Calculated properties

| Formula | Case | Method | Remark | d_min(C–Ir), adsorbate C to surface Ir [angstrom] | C–H bond length in the adsorbate [angstrom] |
|---|---|---|---|---|---|
| CH2 adsorbed on Ir(111) precovered with 3.9 C per nm² | 1.03 nm² cell | rev-vdW-DF2 | an adsorbed state may be short-lived; the search may have missed a lower arrangement of the layer | 2.05 | 1.10 |